CaMoO4 (calcium molybdate) (I4_1/amd, #141) | r2SCAN meta-GGA | bulk modulus B_0: 80 GPa; vs experimental value: CaMoO4 (I41/a): bulk modulus 80 GPa
Cs2Ni3Se4 (Fmmm, #69) | r²SCAN+rVV10 | calculated density: 5.37 g/cc | energy relative to the most stable decomposition products: -57 meV atom⁻¹ | E_coh: 3.79 eV atom⁻¹
NaSr4N2I3 (P-6m2) | HSE06 hybrid DFT | computed E_g: 2.62 eV
YCo4Ni (P6/mmm) | r2SCAN meta-GGA | formation enthalpy: -0.11 eV atom⁻¹